Calculated properties

formula	space group	method	result
monoclinic Sc4AsPS2	P2/m, no. 10	r2SCAN	elastic stiffness C46 18.8 GPa
rhombohedral CsTl2SbBr6	R3, no. 146	r²SCAN+rVV10	Sb quadrupolar coupling magnitude 5.49 MHz; highest nuclear quadrupole resonance frequency of antimony 1.65 MHz
monoclinic Sc2Pd3Zn4	C2/m, no. 12	r2SCAN	scandium electric field gradient (Vzz) 4.18 ×10²¹ V/m²; Sc quadrupolar asymmetry parameter ηQ 0.11; Sc quadrupolar coupling magnitude 22.2 MHz; highest nuclear quadrupole resonance frequency of scandium 4.76 MHz
trigonal AlSnAsO6	P-31c, no. 163	r2SCAN	aluminum electric field gradient (Vzz) 0.60 ×10²¹ V/m²; Al quadrupolar asymmetry parameter ηQ 0.00; Al quadrupolar coupling magnitude 2.11 MHz; highest nuclear quadrupole resonance frequency of aluminum 0.633 MHz; tin electric field gradient (Vzz) -2.59 ×10²¹ V/m²; Sn quadrupolar asymmetry parameter ηQ 0.00
tetragonal Ba2SnAs2	P4/mbm, no. 127	r²SCAN+rVV10	reflectance at 450 nm 42 %; reflectance at 550 nm 42 %; reflectance at 633 nm 39 %; reflectance at 650 nm 38 %
triclinic C12H19N3O2	P-1, no. 2	r²SCAN with spin–orbit coupling	r2SCAN band gap with spin-orbit coupling 4.07 eV
DyCo2Ge2	I4/mmm	r2SCAN	mean Bader charge on dysprosium atoms 1.64 e; mean Bader charge on cobalt atoms -0.28 e; mean Bader charge on germanium atoms -0.53 e
Zr2Cu3Al	P63/mmc	r2SCAN	400–700 nm absorption cross section per volume of a sphere in water in the small-particle limit 19 μm²/μm³; 700–1350 nm absorption cross section per volume of a sphere in water in the small-particle limit 4.5 μm²/μm³
K5ReO6	C2/m	r2SCAN	elastic stiffness C44 12.7 GPa; elastic stiffness C55 31.2 GPa; elastic stiffness C66 25.2 GPa; elastic stiffness C15 10.1 GPa; elastic stiffness C25 -3.0 GPa; elastic stiffness C35 1.7 GPa
monoclinic MnWMoO6	Pc, no. 7	r²SCAN+U	elastic stiffness C46 -0.2 GPa
tetragonal Tl5Po2Cl	I4/mcm, no. 140	r²SCAN+rVV10	average Bader volume of Tl 30.5 Å3; average Bader volume of Po 39.9 Å3; average Bader volume of Cl 32.0 Å3
tetragonal CrNi6Pd	P4/mmm, no. 123	r2SCAN	V/N 11 Å3/atom